Calculated properties

GLLB-SC gives BeZn2S3 (P3m1) a CBM effective mass of 0.24 m_e.

vdW-DF2 predicts that Li3CuCl4 (R3m) has a CBM effective mass of 0.50 m_e.

r²SCAN+D3(BJ) gives Rb2CaF4 (I4/mmm) a CBM effective mass of 0.53 m_e.

mBEEF predicts that NaAsS2 (R-3m) has a CBM effective mass of 0.27 m_e.